Simulation summary

* Mg,Ta-codoped polar orthorhombic HfO₂ (Pca2₁) with 6.25% Mg and 12.5% Ta on the cation sites, stress-free, one quasi-random Hf26Ta4Mg2O64 cell: r2SCAN+rVV10 mean Bader charge of Ta 3.03 e, mean Bader charge of Hf 2.73 e, mean Bader charge of Mg 1.78 e, mean Bader charge of O -1.35 e
* nonpolar orthorhombic Pbcn polymorph of HfO₂ in which Ta occupies 3.12% of the metal positions and N occupies 1.56% of the anion positions, stress-free, one quasi-random Hf31TaO63N cell: r2SCAN+rVV10 mean Bader charge of Ta 2.92 e, mean Bader charge of Hf 2.74 e, mean Bader charge of O -1.37 e, mean Bader charge of N -1.63 e
* tantalum and nitrogen co-doped monoclinic HfO₂ (P21/c) with cation-site and anion-site dopant fractions of 6.25% and 3.12% respectively, stress-free, one quasi-random Hf30Ta2O62N2 cell: r2SCAN+rVV10 mean Bader charge of Ta 2.95 e, mean Bader charge of Hf 2.72 e, mean Bader charge of O -1.36 e, mean Bader charge of N -1.68 e
* ditantalum nitride [P3̄1m]: r2SCAN mean Bader charge of Ta 0.90 e, mean Bader charge of N -1.81 e